Simulation summary

compound, theory, "Mg-L bond length in the reactant (L = leaving ligand, bound through Br) [Å]", summed Wiberg-Mayer bond order to the departing ligand, k_rel (relaxed force constant) of the bond undergoing dissociation [N/m], "Q_Bader(L), L = leaving ligand, reactant geometry [e]", "bond snapping energy (electronic, unrelaxed fragments) [kJ mol⁻¹]"
gas-phase reaction MgCpBr → MgCp + Br, PBE0-D3(BJ), 2.336, 0.47, 163, -0.85, 425